Calculated properties

Within r²SCAN+rVV10, TlSnTeBr (R3m) is found to have a formation enthalpy of -0.6 eV atom⁻¹.

Within DFT (r2SCAN), SrSn$_3$ (I4mm) is found to have a formation enthalpy of -0.3 eV atom⁻¹.